Simulation summary

When LaHO2 (space group P21/m) is calculated with TPSS, the ΔHf is -2.58 eV per atom.

We ran r2SCAN on a neutral Sb vacancy defect in Zr₄AlC₂Sb (space group #187) (32-atom simulation cell) and found that its density of states within about 0.4 eV of the Fermi energy is 0.439 states/eV per atom.

When a neutral Cd antisite on the Mn site (6-fold site) in Mn₇CdO₁₂ (space group #204) (40-atom simulation cell) is calculated with N12, the density of states within about 0.4 eV of the Fermi energy is 0.390 states/eV per atom, the spin polarisation of the electronic states near the Fermi level is -23.29 %, the total spin moment per cell is 48.43 Bohr magnetons and the max. atomic spin moment ms is 3.561 Bohr magnetons.

We ran PBEsol on Ta₄Te₅Se (space group #6) and found that its calculated band gap is 0.00 eV.

We ran r²SCAN+rVV10 on a substitutional Br impurity at the I site (site 3 of 3) in gallium(II) iodide (space group #8) (on 1 of 16 sublattice sites) and found that its substitution energy is -0.44 eV.

We ran r2SCAN on MnPtSe₄ (space group #12) (remark: not the ground state) and found that its max. atomic spin moment ms is 3.458 Bohr magnetons.

We ran SevenNet-l3i5 (machine-learned potential) on a neutral W vacancy defect (next to 3 Mo and 5 W) in W₄Mo₃ (space group #12) (28-atom supercell, Mo-rich conditions) and found that its formation enthalpy is 3.24 eV.

We ran PBEsol on L12 VPd₃ and found that its density of states within about 0.4 eV of the Fermi energy is 1.000 states/eV per atom, its spin polarisation of the electronic states near the Fermi level is 76.40 % and its max. atomic spin moment ms is 1.314 Bohr magnetons.

We ran HSE06 on a substitutional In impurity at the Mg site in Ca₄MgAu (space group #216) (on 1 of 4 sublattice sites) and found that its density of states within about 0.4 eV of the Fermi energy is 0.681 states/eV per atom.

When the (110) surface of ScAuAg (space group P4/mmm) (7.4 Å film) is calculated with SevenNet-0 (machine-learned potential), the E_surf is 0.94 J m-2.

When a neutral Bi vacancy defect in LiBaBi (space group #129) (24-atom simulation cell) is calculated with r²SCANh (remark: doubtful), the total spin moment per cell is 0.500 Bohr magnetons and the max. atomic spin moment ms is 0.040 Bohr magnetons.

We ran r2SCAN on Fe₅CoPtNi₅ (space group #8) (remark: doubtful: it includes the strain energy of another functional's geometry) and found that its energy relative to the composition-weighted average of Fe₅Pt₂Ni₅ and Fe₅Co₂Ni₅ in their C2/m forms is -0.606 meV/atom.

When a neutral Fe antisite on the Si site (3-fold site) in LaFeSi₂ (space group #11) (32-atom simulation cell) is calculated with r2SCAN (remark: doubtful), the max. atomic spin moment ms is 2.763 Bohr magnetons.

When Fe₃Ni (space group #10) is calculated with r2SCAN, the total spin moment per cell is 36.22 Bohr magnetons and the max. atomic spin moment ms is 2.867 Bohr magnetons.

We ran r2SCAN on Pt₂Ag(101̄1) (space group #164) (13.6 Å thin film) and found that its E_surf is 1.67 J m-2.

When Ca₄Al₂N (space group #141) is calculated with PBEsol, the compression modulus is 49 GPa.

When the (101) surface of Mg2La3In (space group P4/mmm) (14.8 Å film) is calculated with HISS (remark: doubtful: it includes the strain energy of another functional's geometry), the E_surf is 0.91 J m-2.

When Se substituting for Te (next to 1 Ac, 3 Na and 2 Sb) in Na2AcSbTe4 (space group P2/m) (1 in 16) is calculated with r2SCAN, the calculated largest gap near EF is 1.051 eV and the calculated E_gap (HOMO-LUMO) is 1.051 eV.

When TaVGe (space group #189) is calculated with mBEEF, the cell volume per atom is 15.1 Å³ per atom.

When a neutral Zr antisite on the S site in Zr₅S₂ (space group #2) (28-atom supercell, S-rich conditions) is calculated with PBEsol, the formation enthalpy is 7.07 eV.

We ran PBEsol on Cu₂HgSnSe₂S₂ (space group #42) and found that its calculated band gap is 0.00 eV.

We ran v2-sregTM on a neutral Ga antisite on the La site in La₂YGaN (space group #123) (30-atom simulation cell) and found that its density of states within about 0.4 eV of the Fermi energy is 0.611 states/eV per atom.

We ran r2SCAN on Sc₄GeAs₂Se (space group #10) and found that its cell length a is 6.711 angstrom, its cell length b is 3.866 angstrom, its cell length c is 6.736 angstrom and its lattice angle β of the conventional cell is 109.2 deg.

We ran PBEsol on La substituting for Ca in CaPd4P2 (space group P42/mnm) (12.5% La) and found that its density of states within about 0.4 eV of the Fermi energy is 0.523 states/eV per atom.

We ran WC on S substituting for P (next to 4 Nb and 2 Ta) in TaNbP2 (space group Pc) (12.5% S) and found that its calculated E_gap (HOMO-LUMO) is 0.000 eV.

We ran WC on Ti₆CBi₂(1 0 1) (space group #139) (4.8 Å thin film) and found that its density of states within about 0.2 eV of the Fermi energy is 1.269 states/eV per atom.

When B substituting for Al (site 1 of 2) in In5Al2Sb7 (space group Cm) (1 in 6) is calculated with LDA (remark: doubtful: it includes the strain energy of another functional's geometry), the substitution energy is 2.44 eV.

We ran PBEsol on the (11-20) surface of SnHgS2 (space group P-3m1) (5.4 Å film) and found that its electron affinity is 4.56 eV.

We ran r2SCAN on a substitutional C impurity at the Al site in rhombohedral perovskite lanthanum aluminum oxide (on 1 of 8 sublattice sites) and found that its cell length a is 5.427 angstrom, its cell length c is 13.13 angstrom and its change in average atomic volume is 1.531 %.

We ran PBEsol on a substitutional Cd impurity at the Ca site in Ba₂SrCa (space group #216) (on 1 of 8 sublattice sites) and found that its substitution energy is -0.12 eV.

We ran r2SCAN on CaAu₁₀Ag₂ (space group #2) (remark: doubtful) and found that its density of states within about 0.4 eV of the Fermi energy is 0.238 states/eV per atom.

When CaNi₂Ga₂(1 0 0) (space group #139) (4.1 Å thin film) is calculated with LDA (remark: doubtful), the density of states within about 0.2 eV of the Fermi energy is 0.442 states/eV per atom.